DFT results

Task: estimate the PBEsol result for the band of the antisymmetric C-H stretch of CH3 bonded to N (2 modes per cell) at the reacting site after the step O-HfCl3* + Me2NNH2 → O-HfCl2(NHNMe2)* + HCl (earlier: HfCl4 binds at O-H and loses Cl as HCl) on α-cristobalite SiO2(101) slab bearing 4.9 single silanols (≡Si-OH) per square nanometer of surface (1.6 nm² supercell) (remark: not checked against measurements; the product may have lower forms; rough, from few k-points).
Answer: total in-plane IR intensity per cell (both components added) 3.0 km/mol